Computed values

| Formula | System | Method | Remark | Result |
|---|---|---|---|---|
| the reaction SiI2CH2CHCH2* → CH2CHCH2* + SiI2* on Ni-terminated δ-Ni2Si(100) (axes b < a < c) | - | optB88-vdW//rev-vdW-DF2 | the same calculation in rev-vdW-DF2 missed its lab check | transition-state energy relative to the adsorbed reactant 0.87 eV |
| the reaction MoO2Cl2* → MoOCl2* + O* on Mo(110) precovered with 6.2 O per nm² | 1.12 nm² cell | rev-vdW-DF2 | this method missed its lab check on clean surfaces' barriers; the layer rearranges into a higher form than its reference, and a lower one may exist; an adsorbed state may be short-lived; it may split as it lands | transition-state energy relative to the adsorbed reactant 0.64 eV |
| the reaction CH2NH* → CH2* + NH* on Al-terminated θ-CuAl2(001) | - | optB88-vdW//rev-vdW-DF2 | the same calculation in rev-vdW-DF2 missed its lab check | transition-state energy relative to the adsorbed reactant 1.38 eV; transition-state level on the energy profile, with the gas-phase reactant as zero -1.21 eV |
| Al–Br bond cleavage in Al(CH₃CH(CH₂)CH₃)Br* to give Al(CH₃CH(CH₂)CH₃)* and Br* on Al-terminated Al₃Ti(110) | - | optB88-vdW//rev-vdW-DF2 | the same calculation in rev-vdW-DF2 missed its lab check; the top lies below the separated reactants or products | transition-state energy relative to the adsorbed reactant 0.14 eV |
| surface reaction NH₂NH_ads → NHNH_ads + H_ads on Ru(0001) with 11.8 × 10¹⁴ cm⁻² of preadsorbed O | slab area 1.02 × 10⁻¹⁴ cm² per cell | r²SCAN+rVV10//rev-vdW-DF2 | the same calculation in rev-vdW-DF2 missed its lab check on clean surfaces' barriers | transition-state energy relative to the adsorbed reactant 1.80 eV; reverse E_a relative to isolated adsorbed products 0.75 eV; transition-state energy relative to that on the clean surface, both referenced to the gas phase 0.99 eV |
| dissociation step *Ni(CO)₃ → *Ni(CO)₂ + *CO on the (110) facet of NiAl terminated by both Al and Ni | - | optB88-vdW//rev-vdW-DF2 | the same calculation in rev-vdW-DF2 missed its lab check | transition-state energy relative to the adsorbed reactant 0.28 eV |
| surface reaction H₂O* → OH* + H* on the Si-terminated IrSi(011) surface (axes b < a < c) | - | rev-vdW-DF2 | this method missed its lab check | transition-state energy relative to the adsorbed reactant 0.21 eV; transition-state level on the energy profile, with the gas-phase reactant as zero -0.51 eV |
| HCN* dissociation to CN* + H* at the (211) surface of rhodium | - | optB88-vdW//rev-vdW-DF2 | the same calculation in rev-vdW-DF2 missed its lab check | transition-state energy relative to the adsorbed reactant 0.41 eV; transition-state level on the energy profile, with the gas-phase reactant as zero -1.65 eV |
| the reaction SiH3OC(CF3)(CHC(CF3)(O))* → SiH2OC(CF3)(CHC(CF3)(O))* + H* on Ir(211) | - | rev-vdW-DF2 | this method missed its lab check; it probably has a faster way to split; the saddle is mainly another motion than the bond's breaking | transition-state energy relative to the adsorbed reactant 0.03 eV; transition-state level on the energy profile, with the gas-phase reactant as zero -2.63 eV |
| the reaction BN* → B* + N* on Ru/Si-terminated CsCl-type RuSi(110) | - | rev-vdW-DF2 | this method missed its lab check; the surface itself rearranges; only an estimate, as no saddle converged | transition-state energy relative to the adsorbed reactant 1.37 eV |
| SiHCH₃* dissociation to SiCH₃* + H* on the CoSi(100) surface exposing both Co and Si | - | optB88-vdW//rev-vdW-DF2 | the same calculation in rev-vdW-DF2 missed its lab check; the top lies below the separated reactants or products | transition-state energy relative to the adsorbed reactant 0.19 eV |
| the reaction CH3* → CH2* + H* on Si-terminated TiSi(210) (axes b < c < a) | - | RPBE//rev-vdW-DF2 | - | transition-state energy relative to the adsorbed reactant 0.95 eV |
| MoO(OH)* → MoO* + OH* on the Si-terminated (10-11) surface of hexagonal MoSi₂ | - | r²SCAN+rVV10//rev-vdW-DF2 | the same calculation in rev-vdW-DF2 missed its lab check; the barrier may be far too high, as the path may not begin at the reactant's lowest pose | transition-state energy relative to the adsorbed reactant 1.09 eV |
| cleavage of adsorbed SiClF₃ into adsorbed SiClF₂ and one F adatom on the Si-terminated (021) face of TiSi₂ in the C49 structure (lattice constants ordered a < c < b) | - | r²SCAN+rVV10//rev-vdW-DF2 | the same calculation in rev-vdW-DF2 missed its lab check; DFT didn't follow the whole path | transition-state energy relative to the adsorbed reactant 0.58 eV; transition-state level on the energy profile, with the gas-phase reactant as zero 0.31 eV |
| dissociation of adsorbed CO₂ into CO* and O* on Al-terminated RuAl(100) | - | optB88-vdW//rev-vdW-DF2 | the same calculation in rev-vdW-DF2 missed its lab check | transition-state energy relative to the adsorbed reactant 0.84 eV; transition-state level on the energy profile, with the gas-phase reactant as zero -0.84 eV |
| SiCl₃OH(ads) → SiCl₃(ads) + OH(ads) on Si-terminated t-WSi₂(112) | - | optB88-vdW//rev-vdW-DF2 | the same calculation in rev-vdW-DF2 missed its lab check; the saddle is mainly another motion than the bond's breaking | transition-state energy relative to the adsorbed reactant 0.63 eV; transition-state level on the energy profile, with the gas-phase reactant as zero 0.00 eV |
| Mo(NH₂)(HI)_ads → Mo(NH₂)_ads + HI_ads on Mo₂N(001) (β phase, Mo/N surface termination) | - | r²SCAN+rVV10//rev-vdW-DF2 | the same calculation in rev-vdW-DF2 missed its lab check | transition-state energy relative to the adsorbed reactant 0.38 eV |
| surface reaction CH₃CHCH* → CH₂CHCH* + H* on the Si-terminated PtSi(011) surface (axes b < a < c) | - | optB88-vdW//rev-vdW-DF2 | the same calculation in rev-vdW-DF2 missed its lab check | transition-state energy relative to the adsorbed reactant 0.86 eV |
| detachment of CH₃ from surface-bound W(CH₃), with both CH₃ and W staying adsorbed, on W(110) | - | RPBE//rev-vdW-DF2 | - | transition-state energy relative to the adsorbed reactant 0.62 eV |
| CH₃NH* dissociation to CH₃* + NH* on CoSi₂(111)-Si | - | rev-vdW-DF2 | this method missed its lab check | transition-state energy relative to the adsorbed reactant 2.43 eV |
| C₂H₅(ads) → CH₃(ads) + CH₂(ads) on ε-TaN(10-11) (N termination) | - | optB88-vdW//rev-vdW-DF2 | the same calculation in rev-vdW-DF2 missed its lab check | transition-state energy relative to the adsorbed reactant 1.23 eV |
| the reaction CHNH* → HCN* + H* on Si-terminated Mo5Si3(110) | - | RPBE//rev-vdW-DF2 | - | transition-state energy relative to the adsorbed reactant 1.33 eV |
| dissociation of adsorbed SiCl₃ into SiCl₂* and Cl* on Si-terminated NiSi₂(111) | - | r²SCAN+rVV10//rev-vdW-DF2 | the same calculation in rev-vdW-DF2 missed its lab check | transition-state energy relative to the adsorbed reactant 1.01 eV |
| the reaction SiH* → H* + Si* on Si-terminated ZrSi2(021) (axes c < a < b) | - | rev-vdW-DF2 | this method missed its lab check | transition-state energy relative to the adsorbed reactant 0.49 eV |